DFT results

r²SCAN run on Ba2SrPd (space group Immm) finished: volume = 48.9 A^3/atom
r²SCAN+rVV10 run on La12Sn5S28 (011) surface (space group P1, No. 1) (remark: perhaps lowered by a distortion) finished: surface energy γ = 0.72 J/m²